Calculated properties

Calculations on Ni2AlSi in P21 with DFT-r2SCAN yield an Im ε_inter at ħω = 0.5 eV of 23, an Im ε_inter at ħω = 0.75 eV of 15, an Im ε_inter at ħω = 1 eV of 13, an Im ε_inter at ħω = 1.25 eV of 17, an Im ε_inter at ħω = 1.5 eV of 23 and an Im ε_inter at ħω = 2 eV of 23.
Calculations on hexagonal La-Ru-Al compound LaRuAl3 in P63/mmc with DFT-r2SCAN yield an Im ε_inter at ħω = 3 eV of 14 and an Im ε_inter at ħω = 5 eV of 8.3.
Calculations on Nd5Co21B4 in P6/mmm with DFT-r2SCAN yield an Im ε_inter at ħω = 3 eV of 15 and an Im ε_inter at ħω = 5 eV of 7.0.
Calculations on MgPd5S in P4/mmm with DFT-r2SCAN yield an Im ε_inter at ħω = 0.5 eV of 19, an Im ε_inter at ħω = 0.75 eV of 31, an Im ε_inter at ħω = 1 eV of 37, an Im ε_inter at ħω = 1.25 eV of 57, an Im ε_inter at ħω = 1.5 eV of 48 and an Im ε_inter at ħω = 2 eV of 20.
With DFT-r2SCAN, we obtain for tetragonal Ca-Ir-Pd-Sn compound CaIrPdSn2 in P4/nmm an Im ε_inter at ħω = 3 eV of 6.9 and an Im ε_inter at ħω = 5 eV of 6.2.
Calculations on tetragonal Ba2Mg4Ge3Si in P-4m2 with DFT-r2SCAN yield an Im ε_inter at ħω = 3 eV of 19 and an Im ε_inter at ħω = 5 eV of 5.7.
With DFT-r2SCAN, we obtain for tetragonal Sc-Ru-Pt compound Sc5Ru4Pt in P4/mmm an Im ε_inter at ħω = 0.5 eV of 55, an Im ε_inter at ħω = 0.75 eV of 23, an Im ε_inter at ħω = 1 eV of 15, an Im ε_inter at ħω = 1.25 eV of 10, an Im ε_inter at ħω = 1.5 eV of 9.2 and an Im ε_inter at ħω = 2 eV of 11.
With DFT-r2SCAN, we obtain for tetragonal barium rhodium germanide BaRh4Ge6 in I-42m an Im ε_inter at ħω = 0.5 eV of 26, an Im ε_inter at ħω = 0.75 eV of 15, an Im ε_inter at ħω = 1 eV of 15, an Im ε_inter at ħω = 1.25 eV of 13, an Im ε_inter at ħω = 1.5 eV of 20 and an Im ε_inter at ħω = 2 eV of 21.
Calculations on monoclinic barium palladium germanide Ba3Pd2Ge4 in C2/m with DFT-r2SCAN yield an Im ε_inter at ħω = 0.5 eV of 37, an Im ε_inter at ħω = 0.75 eV of 19, an Im ε_inter at ħω = 1 eV of 12, an Im ε_inter at ħω = 1.25 eV of 12, an Im ε_inter at ħω = 1.5 eV of 15 and an Im ε_inter at ħω = 2 eV of 9.4.
With DFT-r2SCAN, we obtain for hexagonal Nb4GeC2P in P-6m2 an Im ε_inter at ħω = 3 eV of 15 and an Im ε_inter at ħω = 5 eV of 11.
With DFT-r2SCAN, we obtain for monoclinic ordered Zr0.5Ti0.5Ni in P21/m an Im ε_inter at ħω = 3 eV of 19 and an Im ε_inter at ħω = 5 eV of 9.3.
Calculations on rhombohedral Sr-Pd-Pt compound SrPd2Pt in R-3m with DFT-r2SCAN yield an Im ε_inter at ħω = 3 eV of 10 and an Im ε_inter at ħω = 5 eV of 5.1.